First-principles data

adsorbed CO on a bare α-Al2O3 (0001) surface, coverage 0.73 × 10¹⁴ cm⁻², molecular state | RPA+rSE@PBEsol//r2SCAN+rVV10 | adsorption energy, defined as E(adsorbate/surface) − E(surface) − E(free adsorbate): -0.72 eV
atomic F adsorbed on Mo(110) precovered with 23.2 B per nm², 1.12 nm² cell | optB88-vdW//rev-vdW-DF2 (remark: the same calculation in rev-vdW-DF2 missed its lab check on clean surfaces) | energy of adsorption (negative = exothermic): -5.02 eV | change in adsorption energy relative to the clean surface (positive = weaker binding): 0.15 eV
La(iPrCp)3 adsorbed on α-cristobalite SiO2(101) with 4.9 single silanols per nm², coverage 0.61 × 10¹⁴ cm⁻², molecular state | RPBE-D3//r2SCAN+rVV10 (remark: the same calculation in r2SCAN+rVV10 missed its lab check) | adsorption energy, defined as E(adsorbate/surface) − E(surface) − E(free adsorbate): -1.32 eV
Zr(NMe2)4 adsorbed on fluorinated monoclinic HfO2(001), with 7.6 bridging F per nm², coverage 0.95 per nm², intact | r2SCAN+rVV10 (remark: not checked against measurements; one of several forms of this termination; the surface is metastable, as it has a lower form) | adsorption energy, defined as E(adsorbate/surface) − E(surface) − E(free adsorbate): -3.63 eV
(2,4-dimethylpentadienyl)(ethylcyclopentadienyl)ruthenium adsorbed on 4H-SiC(0001), with one OH on each top Si atom, coverage 1.02 × 10¹⁴ cm⁻², molecular state | HSE06-D3//r2SCAN+rVV10 (remark: not checked against measurements; an idealized termination) | adsorption energy, defined as E(adsorbate/surface) − E(surface) − E(free adsorbate): -0.79 eV
NH3/Si(100)-(2×1) with OH and H on opposite ends of each dimer and every OH on the same side of the row, coverage 0.85 × 10¹⁴ cm⁻², molecular state | RPA@PBEsol//r2SCAN+rVV10 (remark: not checked against measurements) | adsorption energy, defined as E(adsorbate/surface) − E(surface) − E(free adsorbate): -0.56 eV
BuPO3H2 adsorbed on Ru(0001), with a quarter layer of O in hcp hollows (2×2), coverage 0.57 × 10¹⁴ cm⁻², molecular state | rev-vdW-DF2 (remark: not checked against measurements) | adsorption energy, defined as E(adsorbate/surface) − E(surface) − E(free adsorbate): -1.95 eV
InEt3 adsorbed on hydroxylated β-Ga2O3(010), with 5.8 terminal OH and 5.8 bridging OH per nm², coverage 0.73 × 10¹⁴ cm⁻², molecular state | ωB97M-V//r2SCAN+rVV10 (remark: not checked against measurements) | adsorption energy, defined as E(adsorbate/surface) − E(surface) − E(free adsorbate): -1.35 eV
Si2Cl6 adsorbed on hydroxylated wurtzite ZnO(10-10), with 3.0 terminal OH, 3.0 bridging OH and 3.0 H2O per nm², coverage 0.75 × 10¹⁴ cm⁻², molecular state | r2SCAN+rVV10 (remark: not checked against measurements; at best metastable, as a reacted form is lower in r2SCAN+rVV10; a bond of the surface opens) | adsorption energy, defined as E(adsorbate/surface) − E(surface) − E(free adsorbate): -1.32 eV
aniline adsorbed on a free monolayer of WSe2, coverage 0.66 × 10¹⁴ cm⁻², molecular state | r2SCAN+rVV10 (remark: not checked against measurements) | adsorption energy, defined as E(adsorbate/surface) − E(surface) − E(free adsorbate): -0.62 eV
CH3CH(CH3)OH/Cu(111) adsorption system | optB88-vdW//rev-vdW-DF2 (remark: the same calculation in rev-vdW-DF2 missed its lab check) | energy of adsorption (negative = exothermic): -0.62 eV | reaction energy to form it from the gases CH4, H2O and H2: 1.50 eV
SiBr2 adsorbed on Si-terminated t-WSi2(112) | RPBE//rev-vdW-DF2 (remark: the same calculation in rev-vdW-DF2 missed its lab check) | energy of adsorption (negative = exothermic): -1.47 eV | reaction energy to form it from the gases HBr, SiH4 and H2: -1.60 eV
AlMe3 adsorbed on hydroxylated anatase TiO2(001), with 4.7 terminal OH per nm², coverage 0.78 × 10¹⁴ cm⁻², molecular state | r2SCAN+rVV10 (remark: not checked against measurements; the real surface's reconstruction is left out; counts from the monomer, though the vapour can be largely dimers; at best metastable, as a reacted form is lower in r2SCAN+rVV10) | adsorption energy, defined as E(adsorbate/surface) − E(surface) − E(free adsorbate): -1.37 eV
tBuCOOH adsorbed on β-Si3N4(0001) with 6.0 F and 6.0 NH per nm², coverage 0.67 × 10¹⁴ cm⁻², molecular state | rev-vdW-DF2//r2SCAN+rVV10 (remark: not checked against measurements) | adsorption energy, defined as E(adsorbate/surface) − E(surface) − E(free adsorbate): -0.70 eV
HCOOH on the unpassivated (111) face of bixbyite-phase Y2O3, coverage 0.52 × 10¹⁴ cm⁻², molecular state | ωB97M-V//r2SCAN+rVV10 (remark: at best metastable, as a reacted form is lower in r2SCAN+rVV10) | adsorption energy, defined as E(adsorbate/surface) − E(surface) − E(free adsorbate): -1.68 eV